When cyclo[CH(O)CHCHCH2CHCH] adsorbed on Rh(100) is calculated with rev-vdW-DF2, the shortest bond from adsorbate O to surface Rh is 2.09 Å, the shortest bond from adsorbate C to surface Rh is 2.16 Å, the O-C bond length within the adsorbate is 1.45 Å and the longest C-C bond length within the adsorbate is 1.51 Å.